Na3LaCl6 in R-3
functional: PBEsol
E_form: -2.06 eV per atom

SnGeIn4Te8 in C2/m
functional: r2SCAN
remark: doubtful: it includes the strain energy of another functional's geometry
E_form: -0.30 eV per atom

NiSbTe in P213
functional: r2SCAN
E_form: -0.20 eV per atom

Cd2ZnTe3 in C2
functional: GAM
remark: doubtful: it includes the strain energy of another functional's geometry
E_form: -0.34 eV per atom

CoNiAgAl3 in I4/mmm
functional: MACE-MPA-0 (machine-learned potential)
E_form: -0.42 eV per atom

Hf5S5Se3Te2 in Cm, nanosheet, 1L nanosheet
functional: r2SCAN+D3(BJ)
E_form: -1.52 eV per atom

Ti4AlSiN2 in P-6m2
functional: PBEsol
E_form: -1.33 eV per atom

La6InPb2 in P-62m
functional: mBEEF
remark: doubtful: it includes the strain energy of another functional's geometry
E_form: -0.56 eV per atom

MnPdTe4 in C2/m
functional: MACE-MPA-0 (machine-learned potential)
E_form: -0.31 eV per atom

cadmium diarsenide in Pna21
functional: PBEsol
E_form: -0.02 eV per atom
experiment: CdAs2 (tetragonal, I4122): formation enthalpy -17.5 kJ/mol (298 K)

SnSi2Ge3 in Cmc21
functional: WC
remark: doubtful: it includes the strain energy of another functional's geometry
E_form: 0.07 eV per atom

Ti6SnPb in F4132
functional: SevenNet-0 (machine-learned potential)
E_form: -0.23 eV per atom

Ru3PtGa4 in R-3m
functional: r2SCAN
E_form: -0.46 eV per atom

Sr4IrRuO8 in Cmmm
functional: HSE06
remark: doubtful: it includes the strain energy of another functional's geometry
E_form: -2.09 eV per atom

NiSeS in R-3m
functional: MACE-MPA-0 (machine-learned potential)
remark: doubtful: it includes the strain energy of another functional's geometry
E_form: -0.22 eV per atom

NbIrIn in P-62m
functional: PET-OMat-S (machine-learned potential)
E_form: -0.24 eV per atom

Ag2Mn2TiSe6 in P-31m
functional: r2SCAN
E_form: -0.70 eV per atom

Mg2Ge3O8 in C2/m
functional: PBEsol
E_form: -2.10 eV per atom

Pd3Se4 in C2/m
functional: rev-vdW-DF2
remark: doubtful: it includes the strain energy of another functional's geometry
E_form: -0.28 eV per atom

TiTa3W2N6 in P3m1
functional: SCAN
remark: doubtful: it includes the strain energy of another functional's geometry
E_form: -0.94 eV per atom

Ta2Nb2Se3S3 in Pm
functional: LDA
remark: doubtful: it includes the strain energy of another functional's geometry
E_form: -1.05 eV per atom

Nb6CuAsP in P-6
functional: r2SCAN
E_form: -0.43 eV per atom

Pb2Sn2SeTe3 in R3m
functional: LDA
E_form: -0.34 eV per atom

Hf2PdH2 in I4/mmm
functional: rMS-RPBEl
remark: doubtful: it includes the strain energy of another functional's geometry
E_form: -0.51 eV per atom